Simulation summary

| Compound | Symmetry | Method | Density ρ [g cm⁻³] | Decomposition energy ΔE_d (compound minus competing phases) [meV per atom] | Cohesive energy [eV atom⁻¹] |
|---|---|---|---|---|---|
| K3LiMgTi4Te9 | P3m1 | DFT-r2SCAN | 4.65 | 46 | 3.51 |